Calculated properties

With r2SCAN+rVV10, we obtain for TmO2H2Cl (Pnma, orthorhombic) a 5d orbital population per Tm atom (occupied states) of 1.2, a normalized first moment of the occupied Tm 5d projected density of states about the VBM of -3.05 eV, a 2p orbital population per O atom (occupied states) of 5.0, a normalized first moment of the occupied O 2p projected density of states about the VBM of -3.01 eV, a 1s orbital population per H atom (occupied states) of 0.3 and a normalized first moment of the occupied H 1s projected density of states about the VBM of -5.70 eV.

With r2SCAN+U, we obtain for IrFe2Ba3O9 (P-3m1, trigonal) a Pugh's ductility index (B/G) of 2.05, a longitudinal sound velocity v_L of 5.68 km s⁻¹, a shear sound velocity of 3.09 km s⁻¹, a mean sound speed of 3.44 km s⁻¹, a Debye temperature of 434 K and a minimum lattice thermal conductivity of 1.2 W/(m K).

With r2SCAN+rVV10, we obtain for C15H14BrNO2 (P-1) a hole effective mass at 6 degrees from the crystallographic a direction of 2.6 m_e and an effective hole mass along a direction tilted 10° from the c axis of 8.2 m_e.

Calculations on Al5PtRhCa (Imm2, orthorhombic) with r²SCAN yield a reflectivity (450 nm) of 53 %, a reflectivity (550 nm) of 54 %, a reflectivity (633 nm) of 58 % and a reflectivity (650 nm) of 59 %.